DFT results

HSE06 predicts that Si on C's site near the interface of nitrided SiO2 on the polar faces of 4H-SiC (3.1 Å into the 4H-SiC from interface 2, the C face, (000-1), of 4H-SiC against nitrided SiO2, at a site bonded to 4 Si) (remark: one site in one model; not converged with the cell's size; this method missed its lab check) has a defect level (+1/0) above E_V of 4H-SiC of 0.40 eV, a +1/0 transition level below the CBM of 4H-SiC of 2.73 eV, a thermodynamic charge-state transition energy (+1/0) measured from the valence band top of amorphous SiO2 of 2.71 eV and an energy from the +1/0 transition level up to the amorphous SiO2 CBM of 4.77 eV.